PBEsol predicts that magnesium molybdenum oxide (MgMo2O4) (space group Imma) has a crystallographic density D_x of 6.037 g/cm^3, a mean nearest-neighbor separation of 1.942 angstrom, an a-axis length of 6.008 angstrom, a length of lattice vector b of 6.010 angstrom, a c of 8.538 angstrom and a mean bond length between the Mg site and its 4 nearest neighbours of 1.877 angstrom.

r²SCAN predicts that intermetallic V4GaPb (space group P4/mmm) has a crystallographic density D_x of 8.766 g/cm^3, a mean nearest-neighbor separation of 2.615 angstrom, an a-axis length of 3.220 angstrom, a c of 8.782 angstrom and a mean bond length between the Pb site and its 10 nearest neighbours of 2.891 angstrom.

r²SCAN gives InSn3 (space group I-42d) a crystallographic density D_x of 7.140 g/cm^3, a mean nearest-neighbor separation of 3.029 angstrom, an a-axis length of 8.309 angstrom, a c of 6.346 angstrom and a mean bond length between the In site and its 6 nearest neighbours of 3.105 angstrom.

r²SCAN predicts that intermetallic IrRhNi4Al6 (space group I4mm) has a crystallographic density D_x of 7.737 g/cm^3, a mean nearest-neighbor separation of 2.496 angstrom, an a-axis length of 4.069 angstrom, a c of 17.93 angstrom and a mean bond length between the Rh site and its 8 nearest neighbours of 2.539 angstrom.

r²SCAN gives CoPbC2O6 (space group R-3m) a crystallographic density D_x of 5.517 g/cm^3, a mean nearest-neighbor separation of 1.521 angstrom, an a-axis length of 4.969 angstrom, a c of 16.30 angstrom and a mean bond length between the Co site and its 6 nearest neighbours of 2.048 angstrom.

r²SCAN predicts that intermetallic Au2Ag2SnBi (space group Cmcm) has a crystallographic density D_x of 12.20 g/cm^3, a mean nearest-neighbor separation of 2.833 angstrom, an a-axis length of 5.900 angstrom, a length of lattice vector b of 14.54 angstrom, a c of 5.948 angstrom and a mean bond length between the Ag site and its 12 nearest neighbours of 3.023 angstrom.

PBEsol predicts that Ni5S (space group C2/m) has a crystallographic density D_x of 8.560 g/cm^3, a mean nearest-neighbor separation of 2.213 angstrom, an a-axis length of 8.094 angstrom, a length of lattice vector b of 3.799 angstrom, a c of 4.793 angstrom and a β angle of the conventional unit cell of 121.0 deg.

HSE06 gives Na4SO5 (space group I4) a crystallographic density D_x of 2.864 g/cm^3, a mean nearest-neighbor separation of 1.866 angstrom, an a-axis length of 7.011 angstrom, a c of 4.814 angstrom and a mean bond length between the S site and its 5 nearest neighbours of 1.614 angstrom.